Simulation summary

[r2SCAN+rVV10] PbSnTe2 [R-3m], (10-14) surface: ionization energy = 4.4 eV
[r2SCAN+rVV10] Sr4TiN4 [P-1], (10-1) surface: ionization energy = 2.0 eV
[r2SCAN] Li₃TbTe₃ [R3̄, #148], (0001) surface (remark: 4f levels left out): ionization energy = 4.8 eV
[r2SCAN] Mg₂Ge₂AsP₃ [C2, #5], (301̄) surface: ionization energy = 5.4 eV
[r2SCAN+U] MnSn₂O₆ [Pbcn, #60], (310) surface: ionization energy = 7.3 eV
[r2SCAN+rVV10] Mg₂Sn₂AsP₃ [C2, #5], (301̄) surface: ionization energy = 5.4 eV
[r2SCAN] NbBO4 [I41/amd], (101) surface: ionization energy = 7.4 eV
[r2SCAN] PbBi2Nb2O9 [I4/mmm], (105) surface: ionization energy = 6.6 eV
[r2SCAN+rVV10] Cu₂CdSiSe₄ [I4̄2m, #121], (001) surface: ionization energy = 5.0 eV
[r2SCAN] NaYO₂ [C2/c, #15], (001) surface: ionization energy = 4.5 eV
[r2SCAN] Mg2SnGeN4 [Pc], (010) surface: ionization energy = 5.2 eV
[r2SCAN] CaMn₂Bi₂ [P3̄m1, #164], (101̄1) surface: ionization energy = 4.2 eV
[r2SCAN+rVV10] PrNHCl [P6₃mc, #186], (101̄0) surface (remark: 4f levels left out): ionization energy = 4.8 eV
[r2SCAN] NaAgGa₂O₄ [P3̄m1, #164], (011̄2) surface: ionization energy = 5.0 eV
[r2SCAN+rVV10] Li2MgGeTe4 [I-4], (100) surface: ionization energy = 5.5 eV
[r2SCAN] SnB4O7 [Pmn21], (010) surface: ionization energy = 5.2 eV
[r2SCAN] Ba₃Al₃N₅ [C2/c, #15], (100) surface: ionization energy = 1.9 eV
[r2SCAN] In₂TeS₄ [I4/m, #87], (100) surface: ionization energy = 6.3 eV
[r2SCAN+rVV10] Al₂Sn₄O₁₀(O₂) [P1̄, #2], (001) surface: ionization energy = 6.5 eV
[r2SCAN] Cu₆MoO₈ [Pm3̄, #200], (111) surface: ionization energy = 5.2 eV
[r2SCAN] GaAlSb₂ [R3m, #160], (112̄0) surface: ionization energy = 4.9 eV
[r2SCAN] NiSb₂O₄ [P4₂/mbc, #135], (110) surface: ionization energy = 5.7 eV
[r2SCAN] SrCuScTe₃ [Cmcm, #63], (011) surface: ionization energy = 4.8 eV
[r2SCAN+rVV10] Y₂MoTe₃O₁₂ [Pnma, #62], (100) surface: ionization energy = 7.0 eV